{"formula": "monoclinic Ca₅MgTe₅S", "sg": "No. 8", "case": "+0.75% biaxial strain in the (100) plane", "xc": "HSE", "calculated VBM–CBM gap [eV]": 2.40}
{"formula": "monoclinic TiPtTe₄", "sg": "No. 10", "case": "at 1 GPa", "xc": "LAK", "calculated VBM–CBM gap [eV]": 0.00}